Simulation summary

| crystal | case | functional | remark | result |
|---|---|---|---|---|
| the reaction Ru(C2H5)Cp(CO)2* → Ru(C2H5)Cp(CO)* + CO* on Ru(10-15) precovered with 4.1 C2H5 per nm² | 1.69 nm² cell | rev-vdW-DF2 | - | d(Ru–C) at the transition state for the bond being cleaved 3.09 Å; modulus of the imaginary harmonic frequency of the transition structure on a rigid slab 50 cm-1; net charge on the adsorbate at the saddle point (Bader partitioning) -0.95 e; zero-point energy correction to the forward activation energy -0.02 eV |
| Ni(PF₃)₄* → Ni(PF₃)₃* + PF₃* on I-precovered (3.9 nm⁻²) Ni/Si-terminated NiSi(111) | supercell area of 1.54 nm² | rev-vdW-DF2 | - | d(Ni–P) at the transition state for the bond being cleaved 3.17 Å; modulus of the imaginary harmonic frequency of the transition structure on a rigid slab 82 cm-1; net charge on the adsorbate at the saddle point (Bader partitioning) -0.16 e; zero-point energy correction to the forward activation energy -0.06 eV |
| Ir self-diffusion along the coincidence interface of Ir(111) with bcc Ta(110) | 6:5 lattice match, 19.5° rotation, strains of 0.8% and -1.3% in Ta | DFT-r2SCAN | this method missed its lab check; an idealized interface; metastable, as the host can rebuild around the defect; the defect probably lies lower away from the interface; may depend on the cell's width | E_m^SIA along [1̄01] for Ir 4.20 eV; E_m^SIA along [12̄1] for Ir 4.20 eV |
| cubic Y₂O₃ | Ge_Y–Si_Y complex, charge +2, C1 symmetry, local vibrational mode: the highest of 4 found about its light atoms, mainly a stretch of O-Si | DFT-r2SCAN | its lab check passed, but had no case like this | change in harmonic wavenumber when the defect's silicon-28 atom is replaced by silicon-30 -8.5 cm-1; harmonic wavenumber shift Δν for ¹⁸O-for-¹⁶O substitution at one oxygen atom 1.66 Å from the defect's silicon -27.1 cm-1 |
| OH-covered Si(111), one OH per surface Si, after OH→Cl exchange of 5.2 groups per nm² | reaction OH(surface) + 1/2 Cl2(g) → Cl(surface) + 1/2 O2(g) + 1/2 H2(g), 1.15 nm² supercell | rev-vdW-DF2//r2SCAN+rVV10 | r2SCAN+rVV10 missed its lab check on metals | integral reaction energy at this coverage, averaged from zero coverage 1.39 eV |
| amorphous GaZnO_x (Ga/Zn = 5/1) | O atom (neighbours Ga at 1.83 Å (which has 4 O), Ga at 1.91 Å (4 O), Zn at 1.99 Å (4 O); 2.49 Å from the defect) at interstitial H (charge -1; as H on metal; nearest metals Ga at 1.6 Å, Ga at 2.3 Å, Ga at 2.8 Å, Ga at 2.9 Å and Zn at 3.0 Å) | r2SCAN ΔSCF | not checked against measurements; a learned potential made the glass; usually not the lowest form at this charge; without the cell's charged background, about 0.2 eV higher per unit of positive charge | E_B(O 1s) − ⟨E_B(O 1s, defect-free film)⟩ -0.31 eV |
| one Sb atom on free-standing pristine monolayer InSe | - | r2SCAN+rVV10 | not checked against measurements; assumes that the spin changes freely | penetration barrier through the sheet from the most stable site 1.30 eV |
| In on Si's site with added H near the interface of pseudomorphic Si0.75Ge0.25 on Si(001) | at a depth of 3.4 Å in the Si from interface 1 | TASK | one site in one model; shallow levels aren't counted | lowest-energy charge state over the entire Si₀.₇₅Ge₀.₂₅ bandgap 0.00 e |
| zb-AlN:Ca,Sn with Ca on 16.7% and Sn on 16.7% of cation sites | σ = 0, single SQS configuration, Al₃₂Ca₈Sn₈N₄₈ | r2SCAN+rVV10 | - | effective coordination number of nitrogen 3.5; average bond length l_av of N 1.946 Å |
| single MoS₂ sheet placed on a single polar sheet of CuInP₂Se₆ | 2×2 on 1×1 supercell, polar layer strained to match, on reversing its polarization from pointing away from MoS₂ to pointing toward it | rev-vdW-DF2 | not checked against measurements; sensitive to the choice of valence shells | change in total energy per unit area -1.59 meV Å⁻² |
| amorphous In-Ga-Zn oxide (In:Ga:Zn = 1:3:6) | Zn atom (bonded to 3 O; 3.41 Å from the defect) at an O vacancy (charge +2; the missing O was bonded to 1 In and 3 Zn; nearest metals Zn at 2.0 Å, Zn at 2.0 Å, In at 2.4 Å, Zn at 2.5 Å and Zn at 2.9 Å) | DFT-r2SCAN | not checked against measurements; a learned potential made the glass; without the cell's charged background, about 0.2 eV higher per unit of positive charge; with the core hole its sign may differ | initial-state chemical shift of the Zn 1s binding energy from its mean in the defect-free film 0.56 eV; initial-state Zn 1s core-level shift (CLS) from the same atom's binding energy in the pristine structure -0.11 eV |
| amorphous InGaZnO_x (In/Ga/Zn molar ratio 1/1/2) | H atom (neighbours Zn at 1.70 Å (which has 3 O), Zn at 1.75 Å (4 O); nearest O at 2.58 and 2.83 Å) at an O vacancy with one H 4.8 Å away (charge -1; as H on metal; the missing O was bonded to 1 In and 2 Zn; the metals nearest to the vacant site are In at 1.4 Å, Zn at 2.0 Å, Zn at 2.5 Å, Zn at 3.1 Å and Zn at 3.3 Å) | DFT-r2SCAN | such values missed their lab check, which had only other elements; a learned potential made the glass; metals trap two of the electrons, and in HSE06 such forms are almost never as stable as charge +1 | C_Q (e²qQ/h) of ²H -0.036 MHz; EFG tensor asymmetry 0.70 |
| diffusion of subsurface Cl toward the Si-terminated tetragonal MoSi₂(112) surface | 1.2 Cl nm⁻², initial state: lowest-energy site 2.15–4.3 Å deep, final state: lowest-energy site ≤ 2.15 Å deep | rev-vdW-DF2 | not checked against measurements; metastable, as a structure with a displaced host atom lies over 1 eV lower; the saddle leads to a state with a displaced host atom; not the effective barrier, as the route passes a lower minimum that would trap the atom | energy of the saddle point relative to the starting site, without zero-point energy 0.31 eV |
| amorphous InGaZnO_x (In/Ga/Zn molar ratio 1/4/1) | O atom (neighbours Ga at 1.85 Å (which has 4 O), In at 2.06 Å (4 O), Zn at 2.06 Å (4 O); 3.37 Å from the defect) at an O vacancy (charge +2; the missing O was bonded to 1 In, 1 Ga and 1 Zn; nearest metals Ga at 2.0 Å, Zn at 2.3 Å, In at 2.8 Å, Ga at 3.1 Å and Zn at 3.1 Å) | HSE06 on r2SCAN geometries | such values missed their lab check; a learned potential made the glass; includes a lasting rearrangement of the glass | oxygen-17 quadrupolar coupling C_Q 6.13 MHz; EFG tensor asymmetry 0.32 |
| SrTiO₃ with an amorphous structure | reaction Ti-O + HF → Ti-F + H-O of one molecule with one Ti-O bond, at one 1.8 Å bond picked as typical, with the attacked Ti bonded to 4 O, and the leaving O to 1 Ti and 4 Sr at angles of 83°, 86°, 106° and 120° to the bond | PBE0-D3(BJ) on r2SCAN+rVV10 geometries | a learned potential made the glass; the molecule falls apart with no barrier; the attacked bond doesn't fully break | calculated E_g(Γ) of the product cell 5.21 eV |
| adsorbate-free Ti (0001) facet | surface Ti atom (bonded to 12 Ti, and to Hf of the adsorbate; 0.6 Å below the adsorbate-free surface's top heavy atom) beside reacted HfCl4 (split into Cl2Hf (on Ti) and 2 × Cl (on Ti)), coverage 0.84 × 10¹⁴ cm⁻² | r2SCAN ΔSCF on r2SCAN+rVV10 geometries | its lab check passed, but had no case like this; other products may be lower | Ti 2p3/2 core-level binding energy (CLBE, Fermi-level reference, aligned to one measured peak) 452.96 eV; ΔBE(Ti 2p3/2) vs. the substrate peak -0.77 eV; initial-state Ti 2p3/2 chemical shift referenced to the substrate signal -0.89 eV; final-state contribution to the Ti 2p3/2 core-level shift relative to the substrate peak 0.12 eV |
| CH₃CH(CH)O(ads) → CH₃CHCH(ads) + O(ads) on C54-TiSi₂(131) (Si/Ti termination, a < b < c) | - | rev-vdW-DF2 | - | d(C–O) at the transition state for the bond being cleaved 2.07 Å; modulus of the imaginary harmonic frequency of the transition structure on a rigid slab 259 cm-1; net charge on the adsorbate at the saddle point (Bader partitioning) -1.67 e; zero-point energy correction to the forward activation energy -0.05 eV |
| bare bixbyite In2O3(111) | etch step CH2F2(g) → CH2F (on 1 O) + F (on 2 In) (CH2F2 breaking its C-F bond), 1.78 nm² cell | r2SCAN+rVV10 | - | change in outward dipole moment per cell from the initial surface to the adsorbed products 0.08 e Å |
| the aqueous oxidation of the Si-Si bond of SiHF-Si on an edge of a ten-atom cage cut from silicon and capped with H, as on a (100) face (a cluster model of silicon) by H2O2 with HF | 3 further explicit waters, etchant at 1 mol/L, its parts already together, an alternative to the lowest path found, one-step oxidation | r2SCAN-D4/SMD//B3LYP-D4 | this method missed its lab check | maximum Gibbs energy rise from the reactants or any minimum to a later transition state at 25 °C 53.7 kJ mol⁻¹ |
| 3R-MoS₂ | Au_Mo center | r2SCAN+rVV10 | - | distance between Au and its nearest neighbor S in the -2 charge state 2.33 Å; Δr(Au) from the lattice site, q = -2 0.61 Å |
| bare Al(111) | ordered monolayer of the amine C18H39N (R-NH2 → RNH2*, R = octadecyl), 4.15 molecules per nm², 2 per cell | BEEF-vdW on rev-vdW-DF2 geometries | not checked against measurements | work function of the unfunctionalized surface 4.27 eV |
| RuAl(110) with 4.0 F per nm² on its terrace | etch step *RuF2 + *F → RuF3(g) (the Ru is an adatom, and takes F from the terrace), 1.00 nm² supercell | r2SCAN+rVV10 | not checked against measurements; its electronic state is in doubt; r2SCAN+rVV10's magnetism here may be an artefact | ΔE_r for forming the adsorbed products, before they desorb 0.93 eV |
| amorphous InZnO_x (In/Zn = 1/1) | O atom (neighbours Zn at 2.11 Å (which has 4 O), In at 2.14 Å (6 O), In at 2.23 Å (5 O), In at 2.26 Å (5 O)), quenched, defect-free, sample ID 7, 1 eV broadening applied, energy calibrant: measured ZnO peak | LAK with a full core hole on r2SCAN geometries | not checked against measurements; a learned potential made the glass | O K-edge absorption cross section at the 1st of 3 peaks 1.05 Mb; X-ray absorption cross-section σ at the 2nd of 3 O K-edge peaks 0.65 Mb; oxygen K-edge X-ray absorption cross section at peak 3 of 3 0.45 Mb |
| Ga dangling bond with three N back-bonds plus an added Cl atom near the interface between SiO₂ and GaN(11̄00) | d_int = 0.6 Å (in GaN, from interface #1) | HISS | one site in one model; a metastable level in HSE06; a lower structure may be missing; the same calculation in HSE06 missed its lab check | thermodynamic charge transition level ε(+1/0) referenced to the GaN valence band maximum 0.44 eV |
| the aqueous cleavage of the Si-N bond of Si(NHSiH3)(OH)2-NHSiH3 (a cluster model of silicon nitride) by HF with H3O⁺ | 3 further explicit waters, etchant at 1 mol/L, its parts already together, associative path | LC-ωPBE-D3(BJ)/SMD//B3LYP-D4 | this method missed its lab check; rough, as its top isn't a saddle; ωB97M-V's Si-N barriers are far below those from measured etch rates | maximum Gibbs energy rise from the reactants or any minimum to a later transition state at 25 °C 33.5 kJ mol⁻¹; common logarithm of the transition-state theory (TST) rate per bond per second with 1 molar pre-associated etchant at 25 °C 6.9 |
| hafnon (HfSiO₄) | P_Si–Si_Hf complex, charge 0, spin 1/2, about C1 symmetry, nucleus: Hf with 8 O at 2.11 to 2.26 Å, 6.21 Å from the atom with the most spin | DD-PBE0 on HSE06 geometries | the isotropic part lacks core polarization | isotropic component of the ¹⁷⁷Hf hyperfine tensor 2.23 MHz; ¹⁷⁷Hf anisotropic hyperfine parameter b (A∥ = a + 2b) 0.12 MHz |
| coherent epitaxial film of Al₀.₂₅Ga₀.₇₅N on the (0001) surface of GaN | Ga atom (bonded to 3 N at 1.93 to 1.94 Å; 2.0 Å from the defect's centre; 4.2 Å into the GaN from the interface at the N face (000-1) of GaN) at an N vacancy (charge +1; 3.6 Å into the GaN from the interface at the N face (000-1) of GaN) in a stack | HSE06 ΔSCF | atoms' shifts narrowly missed their lab check; one small model of the interface; the alloy is an ordered stand-in | Ga 2p XPS peak shift towards higher binding energy from the mean peak position inside defect-free GaN 0.59 eV |
| interstitial O in amorphous In-Ga oxide (In:Ga = 3:1) | at a site where it rests at charge 0 as a peroxide ion, with O bonded to Ga at 2.07 Å, In at 2.25 Å, In at 2.61 Å, and O bonded to In at 2.05 Å, In at 2.19 Å | HSE06 (relaxed in HSE06) | a learned potential made the glass; not checked against measurements, and a related check on crystals missed; the RPA puts such levels lower in energy; one site in one model; includes a lasting rearrangement of the glass | (2-/0) level's depth below the conduction band minimum 0.60 eV |
| isolated slab with 6 metal-atom layers built from bulk ferroelectric Pca21 ZrO₂ in the (001) orientation | polar axis ∥ c, per 1×2 cell of 53 Å²: 2 OH⁻ on the positive face, 2 H⁺ on the negative face, 2 Dy-for-Zr substitutions, 1 O vacancy, with Dy in the surface cation layer at the positive end of the polarization | one-shot HSE06 on r2SCAN+rVV10 orbitals and geometries | not checked against measurements; includes a lasting rearrangement of the host; sensitive to the arrangement of H; the k-mesh can miss a band edge; 4f levels left out | ionization energy at the positive polar face 7.45 eV; ionization energy of the negative polar surface 6.28 eV; P+ surface electron affinity 2.47 eV; electron affinity χ of the negatively poled surface 1.31 eV; calculated bandgap (counting any surface states) 5.0 eV |
| shorted metal-ferroelectric-metal structure of Pca2_1 ZrO₂(111) with Ru(0001) as top and bottom electrodes | 6 cation planes thick, hcp Ru strained to fit the film, abrupt single-domain model, polarization counted from cubic fluorite, with 1 O added for each outermost cation at its top interface, polarized toward the top interface | r2SCAN+rVV10 | not checked against measurements | polarization along the film normal for the mid-film structure at zero electric field, with respect to cubic fluorite 37.2 μC/cm2; dielectric displacement at the film centre 39.0 μC/cm2; perpendicular strain ε_⊥ at the centre of the film, measured from bulk with the same in-plane lattice 0.1 %; avg. out-of-plane polar cation–anion offset (bulk) 0.17 Å |
| splitting of surface-bound HCOOH into surface-bound HCOO and H on the rhodium (111) surface already carrying 1.3 cyclopentadienyl ligands per square nanometer | supercell area of 1.57 nm² | optB88-vdW//rev-vdW-DF2 | the same calculation in rev-vdW-DF2 missed its lab check on clean surfaces' barriers; the clean surface's cell may differ in width | transition-state destabilisation relative to the clean surface, both energies referenced to the gas (positive = less stable) -0.12 eV |
| low quartz SiO₂(101̄0) with 7.6 vicinal silanols per square nanometre | etch step (*O)3Si(OH) + H2O(g) → (*O)2Si(OH)2 + *OH (H2O breaking the Si-O back bond), cell area 1.31 nm² | transition-state theory on r2SCAN+rVV10 | this method missed its lab check on barriers | common logarithm of the rate in s⁻¹ per empty site for crossing the barrier from the gas at 1 Torr and 25 °C -20.8; common logarithm of the rate in s⁻¹ per empty site for crossing the barrier from the gas at 1 Torr and 250 °C -11.1; common logarithm of the rate in s⁻¹ per empty site for crossing the barrier from the gas at 1 Torr and 600 °C -5.8; log10 of the rate constant in s⁻¹ for reaction from the adsorbed state at 25 °C -20.1; log10 of the rate constant in s⁻¹ for reaction from the adsorbed state at 250 °C -6.2; log10 of the rate constant in s⁻¹ for reaction from the adsorbed state at 600 °C 1.2 |